First-principles data

SrGeSe₂ [P2₁/c, no. 14] by DFT-HSE06 -> E_form -1.2 eV per atom
Zr₃Zn₂O [P4₁32, no. 213], interstitial H by DFT-r2SCAN -> binding energy E_b of one inserted H atom 0.41 eV, relaxation volume Ω_rel of an interstitial hydrogen atom 3.4 Å³, M_tot(host cell + one H atom) − M_tot(host cell) -0.30 μ_B
Cs2(NO2)(NO3) [Ima2], (101) surface by DFT-r2SCAN (remark: may be polar) -> surface energy γ 0.2 J m⁻²
Nb3As [P42/n], (130) surface by r2SCAN+rVV10 -> surface energy γ 2.3 J m⁻²
MoAl₂ [P6₂22, no. 180], (0001) surface plane by DFT-r2SCAN -> WF 4.3 eV
Pb₂Se₅ [P1, no. 1], interstitial Na by the study of a defect (r2SCAN+rVV10, against HSE06's band edges) -> defect formation energy for a midgap Fermi level, minimized over the allowed atomic chemical potentials 0.42 eV, midgap interstitial formation energy E_form relative to the elemental phase -1.63 eV
La₃CuSnS₇ [P6₃, no. 173], (101̄2) surface plane by DFT-r2SCAN -> surface energy γ 0.7 J m⁻²
cesium heptafluorotungstate(VI) [Pa3̄, no. 205] by r2SCAN+U -> bulk modulus K 16 GPa
CuNi2O4 [C2/m] by r2SCANh -> E_form -1.0 eV per atom
ScNbSi [P4/nmm, no. 129] by DFT-r2SCAN -> crystal elongation from the Wulff construction 1, equilibrium morphology flatness 1.488, surface area fraction of the dominant form on the equilibrium crystal shape 34 %, mean specific surface energy of the Wulff polyhedron 1.66 J m⁻², formation energy E_f of 5 nm NPs -0.437 eV per atom, sphericity Ψ of the equilibrium particle shape 0.90
Ca₂Ag₂Hg [C2/m, no. 12], face: (0 0 1) by r2SCAN+rVV10 -> minimum surface energy among terminations of the (001) plane 0.77 J m⁻², work function Φ of the (001) surface (lowest-energy termination) 2.93 eV
NaSrHfNbO₆ [F4̄3m, no. 216] by DD-RSH-CAM with spin-orbit coupling -> offset of the lowest direct gap above the band gap calculated with DD-RSH-CAM 0.00 eV
MgC₂₀N₂F₂₈ [P1̄, no. 2], Cu on the Mg site by the study of a defect (r2SCAN+rVV10, against HSE06's band edges) -> defect formation energy for a midgap Fermi level, minimized over the allowed atomic chemical potentials -2.45 eV
Ag₂HgSiSe₄ [I4̄, no. 82] by r2SCAN+rVV10 -> E_form -0.3 eV per atom
ScMoO₂ [P2/c, no. 13], (001) surface plane by BEEF-vdW, on RPBE's structures -> O adsorption energy (BEEF-vdW) -0.06 eV, N adsorption energy (BEEF-vdW) 0.76 eV, difference in adsorption energies ΔE_ads(N) − ΔE_ads(O) at the BEEF-vdW level 0.82 eV
YZr₃N₄ [Pm3̄m, no. 221] by r2SCAN+rVV10 -> G 164 GPa, elastic modulus 402 GPa